DFT results

Within PET-MAD-S 1.6 (machine-learned potential), neutral Va(Mo) in TaNbMoP3 (Cm) (36-atom cell, chemical potentials of the pure elements) is found to have an E_form of 2.00 eV.
Within HSE06, neutral Va(Bi) in Ge2BiGaTe5 (R3m) (36-atom cell, chemical potentials of the pure elements) (remark: doubtful: it includes the strain energy of another functional's geometry) is found to have an E_form of 1.49 eV.
Neutral Va(N) (4-fold site) in RbCaH6N3 (C2/c) (44-atom cell, chemical potentials of the pure elements) was studied in LDA (remark: doubtful: it includes the strain energy of another functional's geometry), where its E_form equals 2.73 eV.
Within r²SCAN, neutral Al(i) in Ga6AlAsSb6 (Imm2) (28-atom cell, chemical potentials of the pure elements) is found to have an E_form of 2.74 eV.
Within HSE06, a neutral C vacancy (next to 1 Mo, 4 Ti and 1 V) in Ti6VMoC4 (R3m) (24-atom cell, from the pure elements) (remark: doubtful: it includes the strain energy of another functional's geometry) is found to have an E_form of 2.75 eV.
Within HSE06, neutral Va(Ba) in ordered Ba0.5Sr0.5Zn (R3m) (28-atom cell, chemical potentials of the pure elements) (remark: doubtful: it includes the strain energy of another functional's geometry) is found to have an E_form of 1.48 eV.
Neutral Va(Si) (next to 3 C) in Si4C3Ge (Pmn21) (32-atom cell, chemical potentials of the pure elements) was studied in PET-OMat-S (machine-learned potential), where its E_form equals 1.22 eV.
A neutral O vacancy in CdSb2O6 (P-31m) (27-atom cell, from the pure elements) was studied in PBEsol, where its E_form equals 3.50 eV.
Neutral Ta(Cr) in Ta3CrAl2C2 (P3m1) (32-atom cell, chemical potentials of the pure elements) was studied in PBEsol, where its E_form equals -0.59 eV.
Neutral Va(Ti) in TiPtS3Se (Cm) (36-atom cell, chemical potentials of the pure elements) was studied in r2SCAN+D3(BJ), where its E_form equals 6.37 eV.
Within HSE06, a neutral Sr vacancy in Sr2OsH6 (Fm-3m) (72-atom cell, from the pure elements) (remark: doubtful: it includes the strain energy of another functional's geometry) is found to have an E_form of 6.40 eV.
Neutral Va(Te) (site 2 of 2) in ordered Hg0.5Zn0.5Te (C222) (24-atom cell, chemical potentials of the pure elements) was studied in LDA (remark: doubtful: it includes the strain energy of another functional's geometry), where its E_form equals 2.88 eV.
Within r²SCAN, neutral Si(Al) (4-fold site) in Sr2Pt4Al3Si (C222) (30-atom cell, chemical potentials of the pure elements) (remark: doubtful: it includes the strain energy of another functional's geometry) is found to have an E_form of 0.30 eV.
Within r²SCAN, a neutral Pd vacancy (next to 2 Co, 6 Ni and 4 Pd) in Co2Pd3Ni3 (Cm) (24-atom cell, from the pure elements) is found to have an E_form of 1.41 eV.
A neutral Sc-on-Ga antisite in Sc3Rh2PdGa3 (P31m) (27-atom cell, from the pure elements) was studied in HSE06 (remark: doubtful: it includes the strain energy of another functional's geometry), where its E_form equals 0.36 eV.
Within MACE-MPA-0 (machine-learned potential), a neutral As vacancy (site 2 of 5) in GaAl5As5Sb (P3m1) (48-atom cell, from the pure elements) is found to have an E_form of 2.79 eV.
Within rVV10, neutral Va(I) in HfTeHI (R3m) (28-atom cell, chemical potentials of the pure elements) is found to have an E_form of 2.86 eV.
Within PBEsol, neutral Sc(Pd) (site 3 of 5) in ScPd14Ag (P4/mmm) (32-atom cell, chemical potentials of the pure elements) is found to have an E_form of -3.37 eV.
Within PBEsol, neutral Va(S) (site 4 of 4) in CsIn5S8 (C2/m) (28-atom cell, chemical potentials of the pure elements) is found to have an E_form of 2.11 eV.
Neutral Va(Bi) in PtPdAuBi (F-43m) (32-atom cell, chemical potentials of the pure elements) was studied in TM (remark: doubtful: it includes the strain energy of another functional's geometry), where its E_form equals 1.70 eV.
Neutral Va(Sn) in Y4SnPTe2 (P2/m) (32-atom cell, chemical potentials of the pure elements) was studied in HSE06 (remark: doubtful: it includes the strain energy of another functional's geometry), where its E_form equals 2.54 eV.
Neutral Va(Na) in K2NaBi (P63/mmc) (32-atom cell, chemical potentials of the pure elements) was studied in r²SCAN, where its E_form equals 1.38 eV.
Neutral Li(i) in AuInTe2 (Pbcn) (32-atom cell, chemical potentials of the pure elements) was studied in r2SCAN+rVV10+SOC (remark: doubtful: it includes the strain energy of another functional's geometry), where its E_form equals -0.65 eV.
A neutral In vacancy in MgIn2Se4 (Fd-3m) (28-atom cell, from the pure elements) was studied in PBEsol, where its E_form equals 4.56 eV.